Calculated properties

Formula & Symmetry & Case & Functional & Remark & Result \\
\hline
MgScCu$_{4}$ & No. 216 & - & WC & - & density of states within about 0.2 eV of the Fermi level 0.528 states/eV per atom \\
Cu$_{2}$GeS$_{2}$Se & No. 44 & +0.5% (001) biaxial strain & WC & - & density of states within about 0.2 eV of the Fermi level 0.067 states/eV per atom \\
La2RuC & Immm & - & optB88-vdW & - & density of states within about 0.2 eV of the Fermi level 0.890 states/eV per atom; mean Fermi velocity 3.531 10⁵ m/s \\
VNiPt$_{2}$ & No. 123 & - & optB88-vdW & - & density of states within about 0.2 eV of the Fermi level 1.039 states/eV per atom; mean Fermi velocity 2.328 10⁵ m/s; spin polarisation near the Fermi level 82.92 %; largest spin moment on one atom 1.243 μB \\
Zr$_{2}$Mo$_{3}$Ir & No. 166 & +3% shear, axes [11-20] and [1-100] & r2SCAN+SOC & - & density of states within about 0.2 eV of the Fermi level 0.707 states/eV per atom \\
Sc$_{2}$Zr$_{2}$CoNiZn$_{2}$ & No. 107 & - & r2SCAN & doubtful: the average over energy may be far from the value at the Fermi level itself, and can even change the other way & density of states within about 0.2 eV of the Fermi level 0.752 states/eV per atom \\
TiMo$_{3}$B$_{4}$ & No. 25 & with the lattice vectors of TiNb$_{3}$B$_{4}$ & optB86b-vdW & - & density of states within about 0.2 eV of the Fermi level 0.441 states/eV per atom \\
AgZr$_{4}$InC$_{2}$ & No. 187 & - & AM05 & - & density of states within about 0.2 eV of the Fermi level 0.603 states/eV per atom \\
TaIr$_{7}$ & No. 225 & - & PBEsol & - & density of states within about 0.2 eV of the Fermi level 0.782 states/eV per atom; shear modulus (Hill average) 224.6 GPa; Young's modulus (Hill average) 560.0 GPa; elastic constant C11 602.8 GPa; elastic constant C12 250.9 GPa; elastic constant C44 264.5 GPa \\
Ni2Ga2Al & P-3m1 & - & HSE06 & - & density of states within about 0.2 eV of the Fermi level 0.212 states/eV per atom \\
InAl$_{3}$P$_{3}$Bi & No. 156 & pressurized to 1.5 GPa & PBEsol & - & density of states within about 0.2 eV of the Fermi level 0.118 states/eV per atom \\
Y$_{4}$Au$_{3}$Zn & No. 123 & - & r2SCAN+SOC & - & density of states within about 0.2 eV of the Fermi level 0.548 states/eV per atom \\
ordered Nb$_{0.2}$Ta$_{0.8}$ & No. 139 & with the lattice vectors of NbW$_{4}$ & HSE06 & - & density of states within about 0.2 eV of the Fermi level 1.045 states/eV per atom \\
Ti$_{2}$Ga$_{3}$N$_{5}$ & No. 44 & - & PBEsol & - & density of states within about 0.2 eV of the Fermi level 0.358 states/eV per atom; shear modulus (Hill average) 77.42 GPa; Young's modulus (Hill average) 204.4 GPa; Poisson's ratio (Hill average) 0.320; longitudinal speed of sound in a polycrystal 7.391 km/s; transverse speed of sound in a polycrystal 3.803 km/s \\
Ge$_{3}$SSe$_{5}$ & No. 156 & - & rev-vdW-DF2 & - & density of states within about 0.2 eV of the Fermi level 0.325 states/eV per atom \\
Ru$_{5}$Ni & No. 123 & - & optB88-vdW & - & density of states within about 0.2 eV of the Fermi level 1.266 states/eV per atom \\
L12 NbRh$_{3}$ & - & biaxially strained by +3% in the (110) plane, cell otherwise fixed & r2SCAN-L & - & density of states within about 0.2 eV of the Fermi level 0.667 states/eV per atom; mean Fermi velocity 4.600 10⁵ m/s; energy relative to the unstrained cell 45.07 meV/atom; mean in-plane stress, positive in tension 15.56 GPa \\
Ba$_{2}$Bi$_{3}$ & No. 71 & -1% (001) biaxial strain & PBEsol & - & density of states within about 0.2 eV of the Fermi level 0.436 states/eV per atom; energy relative to the unstrained cell 2.062 meV/atom; mean in-plane stress, positive in tension -0.896 GPa \\
BaCaGa & No. 107 & - & PBEsol & - & density of states within about 0.2 eV of the Fermi level 0.715 states/eV per atom; mean Fermi velocity 4.127 10⁵ m/s; shear modulus (Hill average) 13.73 GPa; Young's modulus (Hill average) 34.08 GPa; elastic constant C11 40.85 GPa; elastic constant C12 15.74 GPa \\
MgMn3Se2Te2 & P3m1 & at 8 GPa & PBEsol & - & density of states within about 0.2 eV of the Fermi level 0.526 states/eV per atom; spin polarisation near the Fermi level -5.51 %; largest spin moment on one atom 3.121 μB \\
Y$_{3}$HfZn$_{4}$ & No. 123 & with the lattice vectors of Sc$_{3}$HfZn$_{4}$ & PBEsol & - & density of states within about 0.2 eV of the Fermi level 0.999 states/eV per atom \\
Ni$_{6}$GeSi$_{2}$ & No. 189 & - & HISS & doubtful: it relaxed to a cell whose proportions differ from the given one's by over 8% & density of states within about 0.2 eV of the Fermi level 0.165 states/eV per atom \\
PdCu$_{7}$ & No. 225 & - & HISS & - & density of states within about 0.2 eV of the Fermi level 0.170 states/eV per atom \\
NbNi2Cu & P4/mmm & - & HISS & - & density of states within about 0.2 eV of the Fermi level 0.574 states/eV per atom; mean Fermi velocity 4.400 10⁵ m/s; shear modulus (Hill average) 52.47 GPa; Young's modulus (Hill average) 144.3 GPa; elastic constant C11 309.6 GPa; elastic constant C12 89.51 GPa \\